DFT results

| formula | system | functional | remark | result |
|---|---|---|---|---|
| the reaction Mo(PhEt)2* → Mo(PhEt)* + PhEt* on Mo(321) precovered with 7.8 H per nm² | 1.67 nm² cell, PhEt: ethylbenzene | harmonic transition-state theory on rev-vdW-DF2 | this method missed its lab check on clean surfaces' barriers; an adsorbate's ring lies on the surface, and has nearly left its metal; DFT didn't follow the whole path; may be too fast, as any rise to the separated fragments isn't counted | log10 of the forward rate constant in s⁻¹ at 200 °C 8.3; log10 of the forward rate constant in s⁻¹ at 300 °C 9.2; log10 of the forward rate constant in s⁻¹ at 400 °C 9.9 |
| the reaction CCCHCHO* + O* → CCCHCO* + OH* on Rh(100) | - | harmonic transition-state theory on r²SCAN+rVV10//rev-vdW-DF2 | the same calculation in rev-vdW-DF2 missed its lab check on barriers | log10 of the forward rate constant in s⁻¹ at 200 °C, per site at unit coverages -3.2; log10 of the forward rate constant in s⁻¹ at 300 °C, per site at unit coverages -0.4; log10 of the forward rate constant in s⁻¹ at 400 °C, per site at unit coverages 1.5; log10 of the reverse rate coefficient in s⁻¹ per surface site at 300 °C, for unit coverages of the reacting species -1.1 |
| cleavage of iodine from surface-bound SiBr₂I₂, with SiBr₂I and I both staying adsorbed, on Mo₅Si₃(110) terminated by silicon | - | harmonic transition-state theory on RPBE//rev-vdW-DF2 | a much lower path may exist; DFT didn't follow the whole path | log10 of the forward rate constant in s⁻¹ at 200 °C 1.5; log10 of the forward rate constant in s⁻¹ at 300 °C 3.5; log10 of the forward rate constant in s⁻¹ at 400 °C 4.9; log10 of the reverse rate coefficient in s⁻¹ per surface site at 300 °C, for unit coverages of the reacting species 0.9; reactive sticking coefficient at 300 °C (log10) -9.4 |
| surface reaction CHCHN(a) → HCN(a) + CH(a) on NiSi(010) terminated by both Ni and Si atoms (cell with b < a < c) | - | harmonic transition-state theory on RPBE//rev-vdW-DF2 | the barrier may be too low, as DFT didn't follow the whole path | log10 of the forward rate constant in s⁻¹ at 200 °C 0.2; log10 of the forward rate constant in s⁻¹ at 300 °C 2.5; log10 of the forward rate constant in s⁻¹ at 400 °C 4.1; log10 of the reverse rate coefficient in s⁻¹ per surface site at 300 °C, for unit coverages of the reacting species 2.5 |
| W(C₂H₅)F* dissociation into WF* and C₂H₅* on W(110) | - | harmonic transition-state theory on optB88-vdW//rev-vdW-DF2 | the same calculation in rev-vdW-DF2 missed its lab check on barriers | log10 of the forward rate constant in s⁻¹ at 200 °C 5.3; log10 of the forward rate constant in s⁻¹ at 300 °C 6.6; log10 of the forward rate constant in s⁻¹ at 400 °C 7.6; log10 of the reverse rate coefficient in s⁻¹ per surface site at 300 °C, for unit coverages of the reacting species 7.2 |
| cleavage of CH₃CH(CH₂)CH₃* into CH₃C(CH₂)CH₃* + H* on a D0₂₃ ZrAl₃(110) slab terminated by Al | - | harmonic transition-state theory on RPBE//rev-vdW-DF2 | - | log10 of the forward rate constant in s⁻¹ at 200 °C 1.6; log10 of the forward rate constant in s⁻¹ at 300 °C 3.5; log10 of the forward rate constant in s⁻¹ at 400 °C 4.9; log10 of the reverse rate coefficient in s⁻¹ per surface site at 300 °C, for unit coverages of the reacting species 6.2 |
| the reaction Ru(tmm)(CO)3* → Ru(CO)3* + tmm* on Al-terminated RuAl(100) precovered with 5.0 C2H5 per nm² | 1.61 nm² cell, tmm: trimethylenemethane | harmonic transition-state theory on RPBE//rev-vdW-DF2 | DFT didn't follow the whole path; may be too fast, as any rise to the separated fragments isn't counted; the reactant is unbound in this method, so this means little | log10 of the forward rate constant in s⁻¹ at 200 °C -31.6; log10 of the forward rate constant in s⁻¹ at 300 °C -24.3; log10 of the forward rate constant in s⁻¹ at 400 °C -19.2 |
| loss of the cyclic C(CH₂)CHCHCHCH ligand from adsorbed Pt(cyclo-C(CH₂)CHCHCHCH) to the Pt(111) surface, leaving Pt* | - | harmonic transition-state theory on r²SCAN+rVV10//rev-vdW-DF2 | the same calculation in rev-vdW-DF2 missed its lab check on barriers; an adsorbate's ring lies on the surface, and has nearly left its metal | log10 of the forward rate constant in s⁻¹ at 200 °C 8.4; log10 of the forward rate constant in s⁻¹ at 300 °C 9.1; log10 of the forward rate constant in s⁻¹ at 400 °C 9.6 |
| reaction Ni(dmap)2* → Ni(CH3N(CH3)CH2C(CH3)O)(dmap)* + H* on Al-terminated NiAl(100) | dmap: 1-dimethylamino-2-propoxide | harmonic transition-state theory on RPBE//rev-vdW-DF2 | a bond is so stretched that an adsorbate may be little more than its pieces; the barrier may be too low, as DFT didn't follow the whole path | log10 of the forward rate constant in s⁻¹ at 200 °C 1.5; log10 of the forward rate constant in s⁻¹ at 300 °C 3.5; log10 of the forward rate constant in s⁻¹ at 400 °C 5.0 |
| elementary step Ru(acac)2(CO)₂(ads) → Ru(acac)(CO)₂(ads) + acac(ads) on O-precovered Ru(101̄5) (5.9 O/nm²) | 1.69 nm² cell, acac: acetylacetonate | harmonic transition-state theory on RPBE//rev-vdW-DF2 | the layer rearranges into a higher form than its reference, and a lower one may exist; the search may have missed a lower arrangement of the layer; DFT didn't follow the whole path; may be too fast, as any rise to the separated fragments isn't counted; the reactant is unbound in this method, so this means little | log10 of the forward rate constant in s⁻¹ at 200 °C 3.0; log10 of the forward rate constant in s⁻¹ at 300 °C 4.9; log10 of the forward rate constant in s⁻¹ at 400 °C 6.3 |
| dissociation of SiH₃N(CH₃)₂* into N(CH₃)₂* and SiH₃* on the Si-terminated CoSi₂(111) slab precovered by CH₂CHCH₂ at 6.3 per nm² | A = 1.12 nm² | harmonic transition-state theory on optB88-vdW//rev-vdW-DF2 | the same calculation in rev-vdW-DF2 missed its lab check on clean surfaces' barriers; the surface itself rearranges; the barrier may be too high, as the path starts above the reactants' lowest state; the layer rearranges into a higher form than its reference, and a lower one may exist; the search may have missed a lower arrangement of the layer; the barrier may be too low, as DFT didn't follow the whole path; a lower path may have been missed; may be too fast, as any rise to the separated fragments isn't counted | log10 of the forward rate constant in s⁻¹ at 200 °C -66.0; log10 of the forward rate constant in s⁻¹ at 300 °C -53.0; log10 of the forward rate constant in s⁻¹ at 400 °C -43.8 |
| surface reaction CH₃CH(CH₃)OH_ads → CH₃CH(CH₃)O_ads + H_ads on Ir(111) with 7.8 × 10¹⁴ cm⁻² of preadsorbed CO | A = 1.03 nm² | harmonic transition-state theory on r²SCAN+rVV10//rev-vdW-DF2 | the same calculation in rev-vdW-DF2 missed its lab check on clean surfaces' barriers; the layer rearranges into a higher form than its reference, and a lower one may exist; may be too fast, as any rise to the separated fragments isn't counted | log10 of the forward rate constant in s⁻¹ at 200 °C 5.5; log10 of the forward rate constant in s⁻¹ at 300 °C 6.7; log10 of the forward rate constant in s⁻¹ at 400 °C 7.6 |